Calculated properties

r2SCAN+rVV10 run on ThCr2Si2-type LaPd2As2, neutral Pd_{La} center, 25-atom cell, μi = μi(pure element) (remark: doubtful: it includes the strain energy of another functional's geometry) finished: ΔEf = 4.58 eV
r2SCAN+rVV10 run on Zr2CS MAX phase (P63/mmc, no. 194), neutral H_{i} center, 32-atom cell, μi = μi(pure element) (remark: doubtful: it includes the strain energy of another functional's geometry) finished: ΔEf = 1.19 eV